Calculated properties

r2SCAN+D3(BJ) run on Ti₂MgC in R3̄m finished: theoretical band gap = 0.00 eV
r²SCAN run on CaAlSiN3 in P21, (100) surface, 9.8 Å film finished: surface energy per unit area = 1.64 J/m2
HSE run on Ba2IrO4 in P4/mmm, neutral Ba vacancy, 28-atom cell, from the pure elements (remark: not the ground state; doubtful: it includes the strain energy of another functional's geometry) finished: ΔEf = 7.15 eV
TM run on SrPb2B3P3O15 in C2 (remark: doubtful: it includes the strain energy of another functional's geometry) finished: formation energy from the elements = -2.36 eV per atom
r²SCAN run on Zr3InB in Pm-3m finished: formation energy from the elements = -0.52 eV per atom
HSE run on GaLi₃Cs₂O₄ in Ibam, Na incorporated on the Li sublattice (Na_Li) (site 2 of 2), substituted fraction x = 1/12 (remark: doubtful: it includes the strain energy of another functional's geometry) finished: substitution energy E_sub = 1.20 eV
PET-OMAD-S (machine-learned potential) run on Pt₂ScLaGe₂ in P3̄m1 finished: formation energy from the elements = -1.14 eV per atom
GGA-PBEsol run on In₅P₂AsSb₂(100) slab in Imm2, 8.7 Å thin film finished: ionization potential = 4.89 eV
GGA-PBEsol run on CuHfGeSi in P4/nmm finished: DOS near EF (about ±0.4 eV) = 0.355 states/eV per atom
PBEsol+SOC run on NiFeCaSi₂(100) slab in I4̄m2, 5.8 Å thin film (remark: doubtful: it includes the strain energy of another functional's geometry) finished: surface energy per unit area = 1.86 J/m2
r²SCAN run on AuAgCl₄ in C2/c, 2D sheet, 2-layer stack finished: theoretical direct band gap = 1.179 eV
HSE06+D3(BJ) run on Mo₃WS₇Te in Pm, neutral missing S atom (v_S) (site 7 of 7), supercell of 24 atoms finished: theoretical widest gap in the density of states around EF = 0.452 eV, theoretical HOMO-LUMO gap = 0.452 eV
r2SCAN+D4 run on Zn₂HgSSe₂ in Cm, Sb incorporated on the Se sublattice (Sb_Se) (next to 2 Hg and 2 Zn), substituted fraction x = 1/12 (remark: doubtful) finished: total magnetic moment per cell = 0.333 μB, highest spin magnetic moment among all atomic sites = 0.074 μB
HSE run on Zn₆S₅Te(100) slab in C2, 5.8 Å thin film finished: theoretical band gap = 2.92 eV
r²SCAN run on Ga₄Co₅Mg(110) slab in P4/mmm, 8.1 Å thin film (remark: doubtful) finished: DOS near EF (about ±0.2 eV) = 0.516 states/eV per atom, spin polarisation in the vicinity of the Fermi level = -12.09 %, highest spin magnetic moment among all atomic sites = 1.682 μB
HSEsol run on BaAgBi in P63/mmc, (11-20) surface, 9.8 Å film finished: ionization potential = 3.84 eV
r²SCAN run on RhGa₈Se₇ in C2/m, dopants on nearby sites (remark: doubtful) finished: total magnetic moment per cell = 0.444 μB, highest spin magnetic moment among all atomic sites = 0.158 μB
HSE run on YIr2P2, (100) film, about 8 Å thick (on the ordered crystal's own axes), with Pt for the outermost Ir finished: theoretical band gap = 0.00 eV
mBEEF run on Cd₃MgSTe₃(112̄0) slab in P3m1, 6.7 Å thin film finished: electron affinity χ = 3.56 eV
r²SCAN run on Al₆IrLa in P4/mmm, Y incorporated on the La sublattice (Y_La), substituted fraction x = 1/4 finished: substitution energy E_sub = 0.48 eV
r2SCAN+SOC run on InPt₂Ba₂(010) slab in C2/c, 9.3 Å thin film (remark: doubtful: it includes the strain energy of another functional's geometry) finished: surface energy per unit area = 0.83 J/m2
r2SCAN+D3(BJ) run on GaIn₃Te₂Se₂ in Pm finished: average volume per atom = 31.6 Å³/atom
r²SCAN run on NbVC in C2/m, (010) surface, 7.5 Å film finished: average nearest-neighbor distance = 2.041 angstrom, z_max − z_min of the slab's atomic positions = 6.061 angstrom, shortest interatomic distance d_min = 1.981 angstrom
r²SCAN run on CoHfSi in Pnma, Ag incorporated on the Hf sublattice (Ag_Hf), substituted fraction x = 1/8 finished: substitution energy E_sub = 2.85 eV
vdW-DF3-opt1 run on Sc2Cu2Zn3 in C2/m, (100) surface, 4.2 Å film finished: work function Φ = 3.65 eV
r²SCAN run on LaAu2ZnGa2 in P-3m1, (11-20) surface, 6.6 Å film finished: surface energy per unit area = 1.05 J/m2
optB88-vdW run on 4H-ZnS in P63mc, Pb substituting for Zn (site 1 of 2), 1 in 16 (remark: doubtful: it includes the strain energy of another functional's geometry) finished: substitution energy E_sub = 2.04 eV
HSE run on Al₂Cs₂P₂S(010) slab in C2/m, 9.9 Å thin film finished: ionization potential = 4.05 eV
HSE run on Ge10SiC in Cm, neutral Ge vacancy (site 2 of 10), 36-atom cell, from the pure elements (remark: doubtful: it includes the strain energy of another functional's geometry) finished: ΔEf = 2.68 eV
HSE run on ordered Ta₃W₀.₅Mo₀.₅(100) slab in I4/mmm, 9.1 Å thin film finished: work function Φ = 4.86 eV
r²SCAN run on AgCo₂Ru(112̄0) slab in P3m1, 5.3 Å thin film finished: DOS near EF (about ±0.2 eV) = 0.821 states/eV per atom, spin polarisation in the vicinity of the Fermi level = -41.34 %, highest spin magnetic moment among all atomic sites = 2.142 μB
HSE run on Zn₅Ag₄Pd(101) slab in P4/mmm, 9.1 Å thin film finished: work function Φ = 3.99 eV